Simulation summary

Compound & Case & Functional & Transition-state C–H bond length for the bond being broken [Å] & Imaginary frequency of the transition state (magnitude, rigid slab) [cm^-1] & net atomic Bader charges summed over the adsorbate in the transition state [e] & Zero-point energy correction to the forward activation energy [eV] \\
\hline
reaction Ru(cymene)* → Ru(cyclo[C(C(CH3)2)CHCHC(CH3)CHCH])* + H* on Ru(0001) & cymene: p-cymene & rev-vdW-DF2 & 1.67 & 901 & 0.09 & -0.20 \\